- CuGe2O5 (space group Pnma), temperature: 300: r2SCAN meta-GGA r2SCAN BTE 4ph share of heat-carrying phonon scattering at T = 300 K 22.4 %, MFP below which phonons contribute 50% of κ_lat at 300 K (r²SCAN, BTE) 16.5 nm
- Ge2IrO6 (space group P42/mnm), temperature: 300: r2SCAN meta-GGA r2SCAN BTE 4ph share of heat-carrying phonon scattering at T = 300 K 2.4 %, MFP below which phonons contribute 50% of κ_lat at 300 K (r²SCAN, BTE) 81.0 nm, κ_L(isotopically pure)/κ_L(natural) − 1 (r2SCAN, 300 K) 2.4 %
- Pt₇I₂Br₁₂ (space group Cmce), temperature: 300: r2SCAN+rVV10 r2SCAN BTE 4ph share of heat-carrying phonon scattering at T = 300 K 8.4 %, MFP below which phonons contribute 50% of κ_lat at 300 K (r²SCAN, BTE) 18.5 nm
- CoCrO₃ (space group R3̄), temperature: 300: r2SCAN meta-GGA r2SCAN BTE 4ph share of heat-carrying phonon scattering at T = 300 K 1.0 %, MFP below which phonons contribute 50% of κ_lat at 300 K (r²SCAN, BTE) 118.6 nm
- AgScV₂Te₄ (space group P2₁/m), temperature: 300: r2SCAN meta-GGA r2SCAN BTE 4ph share of heat-carrying phonon scattering at T = 300 K 15.8 %, MFP below which phonons contribute 50% of κ_lat at 300 K (r²SCAN, BTE) 9.0 nm
- Cu6Mn2S5 (space group Cc), temperature: 300: r2SCAN meta-GGA r2SCAN BTE 4ph share of heat-carrying phonon scattering at T = 300 K 18.1 %, MFP below which phonons contribute 50% of κ_lat at 300 K (r²SCAN, BTE) 20.4 nm
- Mg₂Mn₃O₈ (space group C2/m), temperature: 300: r2SCAN meta-GGA r2SCAN BTE 4ph share of heat-carrying phonon scattering at T = 300 K 5.0 %, MFP below which phonons contribute 50% of κ_lat at 300 K (r²SCAN, BTE) 53.3 nm
- Cs4HgGa12Sb6P4 (space group I-43m), temperature: 300: r2SCAN meta-GGA r2SCAN BTE 4ph share of heat-carrying phonon scattering at T = 300 K 8.7 %